Simulation summary

When wurtzite AlN co-doped with Sr (12.5% of cation sites) and Sn (12.5% of cation sites) (zero stress, single Al₃₆Sr₆Sn₆N₄₈ SQS, monodomain state) is calculated with GGA-PBEsol (remark: not checked against measurements), the elastic stiffness C11 is 272 GPa, the elastic stiffness C12 is 116 GPa, the elastic stiffness C13 is 96 GPa, the elastic stiffness C33 is 271 GPa and the elastic stiffness C44 is 76 GPa.

When wurtzite Al₀.₈₃Sc₀.₁₇N with 4.17% La on the cation sublattice (zero stress, single Al₃₈Sc₈La₂N₄₈ SQS, monodomain state) is calculated with r²SCAN (remark: not checked against measurements), the elastic stiffness C11 is 319 GPa, the elastic stiffness C12 is 138 GPa, the elastic stiffness C13 is 118 GPa, the elastic stiffness C33 is 283 GPa and the elastic stiffness C44 is 95 GPa.

When polar orthorhombic (Pca21) ZrO2 with Sr on 6.25% of the cation sites and compensating vacancies on 3.12% of the O sites ((001) film at -2% biaxial strain, one quasi-random Zr30Sr2O62 cell, single domain, axis 1 the long one and 3 along the polarization as counted from fluorite) is calculated with r²SCAN (remark: not checked against measurements), the elastic stiffness C11 is 380 GPa, the elastic stiffness C22 is 331 GPa, the elastic stiffness C33 is 367 GPa, the elastic stiffness C23 is 129 GPa, the elastic stiffness C13 is 125 GPa and the elastic stiffness C12 is 168 GPa.

We ran HSE on polar orthorhombic (Pca21) HfO2 with Nd on 18.8% of the cation sites and compensating vacancies on 4.69% of the O sites (stress-free, one quasi-random Hf26Nd6O61 cell, single domain, axis 1 the long one and 3 along the polarization as counted from fluorite) (remark: not checked against measurements; the polar phase is strongly distorted) and found that its elastic stiffness C11 is 336 GPa, its elastic stiffness C22 is 364 GPa, its elastic stiffness C33 is 365 GPa, its elastic stiffness C23 is 129 GPa, its elastic stiffness C13 is 109 GPa and its elastic stiffness C12 is 124 GPa.

When wurtzite GaN with 8.33% In on the cation sublattice ((0001) film, biaxial strain ε = -3%, one Ga₄₄In₄N₄₈ quasirandom cell, no domain walls) is calculated with GGA-PBEsol (remark: not checked against measurements), the elastic stiffness C11 is 373 GPa, the elastic stiffness C12 is 169 GPa, the elastic stiffness C13 is 108 GPa, the elastic stiffness C33 is 425 GPa and the elastic stiffness C44 is 80 GPa.

When wurtzite GaN with 33.3% Sc on the cation sublattice ((0001) film, biaxial strain ε = 0%, one Ga₃₂Sc₁₆N₄₈ quasirandom cell, no domain walls) is calculated with r²SCAN+rVV10 (remark: not checked against measurements), the elastic stiffness C11 is 287 GPa, the elastic stiffness C12 is 143 GPa, the elastic stiffness C13 is 125 GPa, the elastic stiffness C33 is 234 GPa and the elastic stiffness C44 is 78 GPa.

We ran DFT-LDA on wurtzite GaN co-doped with Mg (16.7% of cation sites) and Hf (16.7% of cation sites) ((0001) film, biaxial strain ε = -2%, one Ga₃₂Mg₈Hf₈N₄₈ quasirandom cell, no domain walls) (remark: not checked against measurements) and found that its elastic stiffness C11 is 307 GPa, its elastic stiffness C12 is 153 GPa, its elastic stiffness C13 is 123 GPa, its elastic stiffness C33 is 302 GPa and its elastic stiffness C44 is 68 GPa.

We ran r²SCAN+rVV10 on polar orthorhombic (space group No. 29) Hf₀.₅Zr₀.₅O₂ co-substituted with La (6.25% of cation sites) and Al (6.25% of cation sites) plus compensating O-site vacancies (3.12% of O sites) (zero stress, single Hf₁₄Zr₁₄La₂Al₂O₆₂ SQS, single domain, axis 1 ∥ long axis, axis 3 ∥ P (fluorite reference)) (remark: not checked against measurements; the polar phase is strongly distorted) and found that its elastic stiffness C11 is 299 GPa, its elastic stiffness C22 is 364 GPa, its elastic stiffness C33 is 367 GPa, its elastic stiffness C23 is 129 GPa, its elastic stiffness C13 is 104 GPa and its elastic stiffness C12 is 126 GPa.

We ran GGA-PBEsol on wurtzite GaN co-doped with Ca (4.17% of cation sites) and Nb (2.08% of cation sites) (zero stress, single Ga₄₅Ca₂NbN₄₈ SQS, monodomain state) (remark: not checked against measurements) and found that its elastic stiffness C11 is 315 GPa, its elastic stiffness C12 is 125 GPa, its elastic stiffness C13 is 99 GPa, its elastic stiffness C33 is 336 GPa and its elastic stiffness C44 is 83 GPa.

We ran DFT-LDA on the polar Pca2₁ phase of HfO₂ with 6.25 cat.% La and 6.25 cat.% Ta (one Hf₂₈La₂Ta₂O₆₄ quasi-random supercell as a single-domain (001) film, equibiaxial strain of 0%, Voigt axes set with 1 on the long axis and 3 on the polarization vector counted from the fluorite structure) (remark: not checked against measurements) and found that its elastic stiffness C11 is 398 GPa, its elastic stiffness C22 is 405 GPa, its elastic stiffness C33 is 381 GPa, its elastic stiffness C23 is 143 GPa, its elastic stiffness C13 is 131 GPa and its elastic stiffness C12 is 166 GPa.

When wurtzite AlN co-doped with Ca (16.7% of cation sites) and Zr (16.7% of cation sites) (zero stress, single Al₃₂Ca₈Zr₈N₄₈ SQS, monodomain state) is calculated with HSE (remark: not checked against measurements), the elastic stiffness C11 is 268 GPa, the elastic stiffness C12 is 130 GPa, the elastic stiffness C13 is 113 GPa, the elastic stiffness C33 is 216 GPa and the elastic stiffness C44 is 82 GPa.

When La-doped polar orthorhombic (Pca2_1) Hf₀.₅Zr₀.₅O₂ with La on 6.25% of cation sites, compensating vacancies on 1.56% and uncompensated vacancies on 3.12% of the O sites (zero stress, single Hf₁₅Zr₁₅La₂O₆₁ SQS, single domain, axis 1 ∥ long axis, axis 3 ∥ P (fluorite reference)) is calculated with r²SCAN (remark: not checked against measurements), the elastic stiffness C11 is 333 GPa, the elastic stiffness C22 is 356 GPa, the elastic stiffness C33 is 346 GPa, the elastic stiffness C23 is 118 GPa, the elastic stiffness C13 is 102 GPa and the elastic stiffness C12 is 131 GPa.

When wurtzite Zn₀.₆₇Mg₀.₃₃O with 8.33% Sr on the cation sublattice (zero stress, single Zn₂₈Mg₁₆Sr₄O₄₈ SQS, monodomain state) is calculated with DFT-LDA (remark: not checked against measurements), the elastic stiffness C11 is 187 GPa, the elastic stiffness C12 is 117 GPa, the elastic stiffness C13 is 104 GPa, the elastic stiffness C33 is 172 GPa and the elastic stiffness C44 is 38 GPa.

When wurtzite AlN co-doped with Ca (8.33% of cation sites) and Ti (8.33% of cation sites) ((0001) film, biaxial strain ε = +1%, one Al₄₀Ca₄Ti₄N₄₈ quasirandom cell, no domain walls) is calculated with DFT-LDA (remark: not checked against measurements), the elastic stiffness C11 is 319 GPa, the elastic stiffness C12 is 135 GPa, the elastic stiffness C13 is 122 GPa, the elastic stiffness C33 is 256 GPa and the elastic stiffness C44 is 103 GPa.

When the polar Pca2₁ phase of HfO₂ with 6.25 cat.% Si and 6.25 cat.% Ce (zero stress, single Hf₂₈Si₂Ce₂O₆₄ SQS, single domain, axis 1 ∥ long axis, axis 3 ∥ P (fluorite reference)) is calculated with DFT-LDA (remark: not checked against measurements), the elastic stiffness C11 is 337 GPa, the elastic stiffness C22 is 353 GPa, the elastic stiffness C33 is 355 GPa, the elastic stiffness C23 is 119 GPa, the elastic stiffness C13 is 116 GPa and the elastic stiffness C12 is 131 GPa.

When Mg-doped wurtzite ZnO with Mg on 50% of cation sites, confined to alternate (0001) planes (no external stress, supercell composition Zn₂₄Mg₂₄O₄₈, one polar domain) is calculated with r²SCAN (remark: not checked against measurements), the elastic stiffness C11 is 208 GPa, the elastic stiffness C12 is 116 GPa, the elastic stiffness C13 is 102 GPa, the elastic stiffness C33 is 181 GPa and the elastic stiffness C44 is 47 GPa.

We ran GGA-PBEsol on wurtzite Al0.67Sc0.33N with B on 16.7% of the cation sites ((0001) film at 0% biaxial strain, one quasi-random Al24Sc16B8N48 cell, single domain) (remark: not checked against measurements) and found that its elastic stiffness C11 is 277 GPa, its elastic stiffness C12 is 149 GPa, its elastic stiffness C13 is 125 GPa, its elastic stiffness C33 is 183 GPa and its elastic stiffness C44 is 92 GPa.

When HfO₂:Si in the polar orthorhombic phase at 6.25% cation substitution, the dopants filling adjacent (010) cation planes in turn (stress-free Hf₃₀Si₂O₆₄ cell, monodomain, 1 = long axis, 3 = polarization direction with fluorite as the nonpolar reference) is calculated with HSE (remark: not checked against measurements; the polar phase is strongly distorted; linear only in small strains), the elastic stiffness C11 is 255 GPa, the elastic stiffness C22 is 428 GPa, the elastic stiffness C33 is 419 GPa, the elastic stiffness C23 is 152 GPa, the elastic stiffness C13 is 98 GPa and the elastic stiffness C12 is 116 GPa.

We ran r²SCAN on wurtzite AlN with B on 16.7% of the cation sites ((0001) film at 0% biaxial strain, one quasi-random Al40B8N48 cell, single domain) (remark: not checked against measurements) and found that its elastic stiffness C11 is 436 GPa, its elastic stiffness C12 is 145 GPa, its elastic stiffness C13 is 118 GPa, its elastic stiffness C33 is 401 GPa and its elastic stiffness C44 is 133 GPa.

We ran r²SCAN on wurtzite ZnO with 16.7% Ca on the cation sublattice (zero stress, single Zn₄₀Ca₈O₄₈ SQS, monodomain state) (remark: not checked against measurements) and found that its elastic stiffness C11 is 185 GPa, its elastic stiffness C12 is 118 GPa, its elastic stiffness C13 is 106 GPa, its elastic stiffness C33 is 158 GPa and its elastic stiffness C44 is 36 GPa.

We ran DFT-LDA on Pca2₁ HfO₂ with 12.5% Al on cation sites, compensated by vacancies on 3.12% of O sites (one Hf₂₈Al₄O₆₂ quasi-random supercell as a single-domain (001) film, equibiaxial strain of +2%, Voigt axes set with 1 on the long axis and 3 on the polarization vector counted from the fluorite structure) (remark: not checked against measurements; a more distorted form of the stress-free polar phase is lower) and found that its elastic stiffness C11 is 248 GPa, its elastic stiffness C22 is 358 GPa, its elastic stiffness C33 is 325 GPa, its elastic stiffness C23 is 122 GPa, its elastic stiffness C13 is 79 GPa and its elastic stiffness C12 is 94 GPa.

We ran DFT-LDA on wurtzite AlN with Ca on 4.17% of the cation sites and Ge on 4.17% of the cation sites (stress-free, one quasi-random Al44Ca2Ge2N48 cell, single domain) (remark: not checked against measurements) and found that its elastic stiffness C11 is 369 GPa, its elastic stiffness C12 is 140 GPa, its elastic stiffness C13 is 114 GPa, its elastic stiffness C33 is 347 GPa and its elastic stiffness C44 is 107 GPa.

When polar orthorhombic (Pca21) HfO2 with Mg on 6.25% of the cation sites and compensating vacancies on 3.12% of the O sites (stress-free, one quasi-random Hf30Mg2O62 cell, single domain, axis 1 the long one and 3 along the polarization as counted from fluorite) is calculated with GGA-PBEsol (remark: not checked against measurements), the elastic stiffness C11 is 357 GPa, the elastic stiffness C22 is 374 GPa, the elastic stiffness C33 is 385 GPa, the elastic stiffness C23 is 128 GPa, the elastic stiffness C13 is 112 GPa and the elastic stiffness C12 is 142 GPa.

We ran GGA-PBEsol on wurtzite GaN with 8.33% Gd on the cation sublattice ((0001) film, biaxial strain ε = 0%, one Ga₄₄Gd₄N₄₈ quasirandom cell, no domain walls) (remark: not checked against measurements) and found that its elastic stiffness C11 is 302 GPa, its elastic stiffness C12 is 127 GPa, its elastic stiffness C13 is 103 GPa, its elastic stiffness C33 is 316 GPa and its elastic stiffness C44 is 80 GPa.

We ran r²SCAN+rVV10 on wurtzite GaN with Zn on 16.7% of the cation sites and Nb on 8.33% of the cation sites (stress-free, one quasi-random Ga36Zn8Nb4N48 cell, single domain) (remark: not checked against measurements) and found that its elastic stiffness C11 is 318 GPa, its elastic stiffness C12 is 135 GPa, its elastic stiffness C13 is 105 GPa, its elastic stiffness C33 is 340 GPa and its elastic stiffness C44 is 81 GPa.

When the polar Pca2₁ phase of HfO₂ with 3.12 cat.% Sc and 3.12 cat.% Ta (zero stress, single Hf₃₀ScTaO₆₄ SQS, single domain, axis 1 ∥ long axis, axis 3 ∥ P (fluorite reference)) is calculated with r²SCAN (remark: not checked against measurements), the elastic stiffness C11 is 382 GPa, the elastic stiffness C22 is 415 GPa, the elastic stiffness C33 is 408 GPa, the elastic stiffness C23 is 132 GPa, the elastic stiffness C13 is 109 GPa and the elastic stiffness C12 is 145 GPa.

We ran DFT-LDA on wurtzite AlN with Sc on 25% of the cation sites ((0001) film at -1% biaxial strain, one quasi-random Al36Sc12N48 cell, single domain) (remark: not checked against measurements) and found that its elastic stiffness C11 is 337 GPa, its elastic stiffness C12 is 164 GPa, its elastic stiffness C13 is 138 GPa, its elastic stiffness C33 is 258 GPa and its elastic stiffness C44 is 96 GPa.

We ran HSE on wurtzite Al0.67Sc0.33N with Y on 16.7% of the cation sites (stress-free, one quasi-random Al24Sc16Y8N48 cell, single domain) (remark: not checked against measurements) and found that its elastic stiffness C11 is 259 GPa, its elastic stiffness C12 is 147 GPa, its elastic stiffness C13 is 130 GPa, its elastic stiffness C33 is 165 GPa and its elastic stiffness C44 is 98 GPa.

We ran r²SCAN on the polar Pca2₁ phase of HfO₂ with 6.25 cat.% Al and 6.25 cat.% Ta (zero stress, single Hf₂₈Al₂Ta₂O₆₄ SQS, single domain, axis 1 ∥ long axis, axis 3 ∥ P (fluorite reference)) (remark: not checked against measurements) and found that its elastic stiffness C11 is 306 GPa, its elastic stiffness C22 is 401 GPa, its elastic stiffness C33 is 403 GPa, its elastic stiffness C23 is 130 GPa, its elastic stiffness C13 is 82 GPa and its elastic stiffness C12 is 115 GPa.

When hexagonal wurtzite AlN with a cation-site Mg fraction of 2.08% and an anion-site O fraction of 2.08% (zero stress, single Al₄₇MgN₄₇O SQS, monodomain state) is calculated with r²SCAN (remark: not checked against measurements), the elastic stiffness C11 is 400 GPa, the elastic stiffness C12 is 137 GPa, the elastic stiffness C13 is 105 GPa, the elastic stiffness C33 is 374 GPa and the elastic stiffness C44 is 121 GPa.

When the polar Pca2₁ phase of ZrO₂ with 6.25 cat.% La and 6.25 cat.% Ta (one Zr₂₈La₂Ta₂O₆₄ quasi-random supercell as a single-domain (001) film, equibiaxial strain of -2%, Voigt axes set with 1 on the long axis and 3 on the polarization vector counted from the fluorite structure) is calculated with r²SCAN+rVV10 (remark: not checked against measurements), the elastic stiffness C11 is 416 GPa, the elastic stiffness C22 is 387 GPa, the elastic stiffness C33 is 386 GPa, the elastic stiffness C23 is 149 GPa, the elastic stiffness C13 is 138 GPa and the elastic stiffness C12 is 189 GPa.

We ran HSE on wurtzite AlN doped with 25% In on the cation sites, with the dopants aligned in continuous columns along the c axis (no external stress, supercell composition Al₃₆In₁₂N₄₈, one polar domain) (remark: not checked against measurements) and found that its elastic stiffness C11 is 347 GPa, its elastic stiffness C12 is 134 GPa, its elastic stiffness C13 is 105 GPa, its elastic stiffness C33 is 346 GPa and its elastic stiffness C44 is 99 GPa.